First-principles data

SevenNet-0 (machine-learned potential) gives BeZnCd$_{2}$S$_{4}$ (P-42m) a formation energy of -0.73 eV per atom.